* 3C-SiC (F-43m), S migration by the vacancy mechanism, path: the lowest for long-range travel, on Si's site, paired with a vacancy of Si, charge +1: GGA-PBEsol (remark: not checked against measurements) lowest principal value of the saddle's elastic dipole less the ground state's orientation average (positive if it expands the crystal) -7.3 eV, middle principal value of the saddle's elastic dipole less the ground state's orientation average (positive if it expands the crystal) 11.8 eV, highest principal value of the saddle's elastic dipole less the ground state's orientation average (positive if it expands the crystal) 24.9 eV
* rock-salt MgO, Sn_{i} diffusion, path: the lowest for long-range travel, charge +2: HSE (remark: not checked against measurements) lowest principal value of the saddle's elastic dipole less the ground state's orientation average (positive if it expands the crystal) -6.6 eV, middle principal value of the saddle's elastic dipole less the ground state's orientation average (positive if it expands the crystal) 4.8 eV, highest principal value of the saddle's elastic dipole less the ground state's orientation average (positive if it expands the crystal) 17.4 eV
* zinc-blende ZnS (F-43m), Cl_{i} diffusion, path: the lowest for long-range travel, charge +1: GGA-PBEsol (remark: a rival form or path lies close; not checked against measurements) lowest principal value of the saddle's elastic dipole less the ground state's orientation average (positive if it expands the crystal) -1.8 eV, middle principal value of the saddle's elastic dipole less the ground state's orientation average (positive if it expands the crystal) -1.4 eV, highest principal value of the saddle's elastic dipole less the ground state's orientation average (positive if it expands the crystal) 2.4 eV
* bromellite (BeO), S_{i} diffusion, path: the lowest for long-range travel, charge -2: GGA-PBEsol (remark: not checked against measurements) lowest principal value of the saddle's elastic dipole less the ground state's orientation average (positive if it expands the crystal) -7.6 eV, middle principal value of the saddle's elastic dipole less the ground state's orientation average (positive if it expands the crystal) -3.3 eV, highest principal value of the saddle's elastic dipole less the ground state's orientation average (positive if it expands the crystal) 22.7 eV